Calculations on a neutral Zn-on-Zr antisite in Zr2Zn3Al3 [Pmmm] (32-atom cell, from the pure elements) with r2SCAN yield an E_form of 3.28 eV.

Calculations on a Ta_Zr center in Al5CuZr2 [Pbam, No. 55] (1 of 8 replaced) with r2SCAN+SOC yield a density of states N(E) averaged over approximately EF ± 0.4 eV of 0.254 states/eV per atom.

With HSE06, we obtain for an Ir_Pt center (next to 12 Pt) in Pt4Rh [R-3m, No. 166] (1 of 28 replaced) (remark: doubtful: it includes the strain energy of another functional's geometry) an energy of substitution of 0.32 eV.

Calculations on a (10-10) slab of Ca2MgRh3 (approximately 10 Å thick, indexed in the ordered unit cell, with La on the outermost Ca sites) with PBEsol yield a calculated VBM–CBM gap of 0.00 eV.

Calculations on a Sb_Sn center in SnTi2 [P6_3/mmc, No. 194] (Sb doping level: 12.5%) with PBEsol yield a density of states N(E) averaged over approximately EF ± 0.4 eV of 0.951 states/eV per atom.

With r2SCAN+rVV10, we obtain for a freestanding sheet of MoSTe [Imm2, No. 44] (N = 2 layers) an ionization potential (IP) of 5.15 eV.

Calculations on ScZn2 [P6/mmm, No. 191] with PBEsol yield a density of states N(E) averaged over approximately EF ± 0.2 eV of 0.711 states/eV per atom, an average Fermi velocity of 4.669 10⁵ m/s, a Voigt–Reuss–Hill shear modulus of 57.12 GPa, an aggregate Young's modulus Y (VRH) of 140.6 GPa, a single-crystal elastic constant C11 of 194.0 GPa and a single-crystal elastic constant C12 of 49.18 GPa.

With HSE06, we obtain for the (11-20) facet of hafnium mononitride (HfN) [P6_3/mmc, No. 194] (7.9 Å thick layer) (remark: doubtful: it includes the strain energy of another functional's geometry) a surface energy of 2.64 J/m².

Calculations on the (001) facet of GeHfMo [Pnma, No. 62] (12.4 Å thick layer) with PBEsol yield a density of states N(E) averaged over approximately EF ± 0.2 eV of 0.518 states/eV per atom.

Calculations on ordered Ba1.5Sr0.5RhH5 [Pmm2, No. 25] with PET-OMat-S (machine-learned potential) yield a Voigt–Reuss–Hill shear modulus of 18.20 GPa, an aggregate Young's modulus Y (VRH) of 46.55 GPa, a maximum zone-centre vibrational frequency of the computational cell of 1745 cm⁻¹, a Sr2RhH5–Ba2RhH5 mixing energy (I4mm endmembers as reference) of 7.227 meV atom⁻¹, a Voigt-Reuss-Hill Poisson ratio ν_VRH of 0.279 and a vL (polycrystal) of 3.568 km/s.

Calculations on Ir3Ta [R-3m, No. 166] with HSE06 (remark: doubtful: it includes the strain energy of another functional's geometry) yield an E_f of -0.85 eV per atom.

With r2SCAN+SOC, we obtain for Sc4S [R-3m] a density of states N(E) averaged over approximately EF ± 0.4 eV of 1.253 states/eV per atom.

With HSE06, we obtain for a neutral Vac_Ru center in Nb3Ru [Pm-3n, No. 223] (supercell size: 32 atoms, chemical potential limit: Ru-rich) (remark: doubtful: it includes the strain energy of another functional's geometry) an E_form of 4.95 eV.

Calculations on ordered CoGa0.8Al0.2 [P4/mmm, No. 123] with HSE06 yield a calculated VBM–CBM gap of 0.00 eV.

Calculations on a (100) slab of potassium manganese trifluoride (KMnF3) (≈9-Å-thick layer) with HSE12 (remark: not the ground state) yield a calculated VBM–CBM gap of 4.35 eV.

Calculations on the (10-10) facet of Cu3Zr [P6_3/mmc, No. 194] (9.7 Å thick layer) with r2SCAN+SOC yield a work function Φ of 3.73 eV.

With HSE06, we obtain for a (001) slab of MoV (roughly 12 Å in thickness, a {100} face of the cubic parent, outermost molybdenum substituted with tungsten) a density of states N(E) averaged over approximately EF ± 0.2 eV of 0.943 states/eV per atom.

Calculations on a W_Nb center in A15 Nb3Pt (1 of 24 replaced) with AM05 yield a density of states N(E) averaged over approximately EF ± 0.4 eV of 1.098 states/eV per atom.

Calculations on Hg substituting for Au in V2MoAu [P4/mmm] (1 in 8) with vdW-DF3-opt2 yield a density of states N(E) averaged over approximately EF ± 0.4 eV of 1.094 states/eV per atom.

Calculations on the (001) facet of GeNiTa [Pnma, No. 62] (14.2 Å thick layer) with r2SCAN yield a density of states N(E) averaged over approximately EF ± 0.2 eV of 0.711 states/eV per atom.

Calculations on a neutral Ti_V center in N4Ti2VZr [F222, No. 22] (32-atom host supercell, chemical potentials taken from the elemental phases) with r2SCAN (remark: doubtful: it includes the strain energy of another functional's geometry) yield an E_form of -1.10 eV.

Calculations on the (11-20) surface of Mg2HgZnTe4 [P3m1] (4.5 Å film) with r2SCAN yield a mean nearest-neighbour distance of 2.676 Å, a vertical distance between the film's topmost and bottommost nuclei of 2.950 Å and a minimum nearest-neighbour distance of 2.573 Å.

With r2SCAN, we obtain for a Ba_Ca center in Ca2Ni3Pt [R-3m, No. 166] (1 of 8 replaced) a density of states N(E) averaged over approximately EF ± 0.4 eV of 0.725 states/eV per atom.

Calculations on a (100) slab of Ga3Ta5 (roughly 10 Å in thickness, outermost Ga sites occupied by In) with r2SCAN yield a density of states N(E) averaged over approximately EF ± 0.2 eV of 0.721 states/eV per atom.

With EAM (force field), we obtain for Co2Ni3Al3 [Amm2] (remark: doubtful: it relaxed to a cell whose proportions differ from the given one's by over 8%) a Voigt–Reuss–Hill shear modulus of 75.03 GPa, an aggregate Young's modulus Y (VRH) of 197.1 GPa, a maximum zone-centre vibrational frequency of the computational cell of 409.0 cm⁻¹, a Co5Al3–Ni5Al3 mixing energy (Cmmm endmembers as reference) of -21.16 meV atom⁻¹, a Voigt-Reuss-Hill Poisson ratio ν_VRH of 0.313 and a vL (polycrystal) of 6.408 km/s.

With SevenNet-l3i5 (machine-learned potential), we obtain for a neutral Vac_F center (1-fold site) in F5PdTl2 [P4/mmm, No. 123] (32-atom host supercell, chemical potentials taken from the elemental phases) an E_form of 2.53 eV.

With HSE06, we obtain for a Pb_Sn center in Sn3Ti5 [P6_3/mcm, No. 193] (1 of 12 replaced) a density of states N(E) averaged over approximately EF ± 0.4 eV of 0.514 states/eV per atom.

Calculations on a Re_Si center in nickel disilicide (NiSi2) [Fm-3m, No. 225] (1 of 32 replaced) with AM05 yield a density of states N(E) averaged over approximately EF ± 0.4 eV of 0.338 states/eV per atom.

With PET-OMAD-S (machine-learned potential), we obtain for AgCu2La8 [C2/m, No. 12] an E_f of -0.21 eV per atom.

Calculations on the (010) facet of PtSbSe [Pmn2_1, No. 31] (10.3 Å thick layer) with HSEsol yield a density of states N(E) averaged over approximately EF ± 0.2 eV of 0.607 states/eV per atom.

With HSE06, we obtain for the (101) surface of MgSc5Zn4 [P4/mmm] (9.7 Å film) a density of states N(E) averaged over approximately EF ± 0.2 eV of 0.636 states/eV per atom.

Calculations on LiCuIn4AsPS4 [Pmn21] with PET-OMat-S (machine-learned potential) yield a V/N of 24.2 Å3/atom.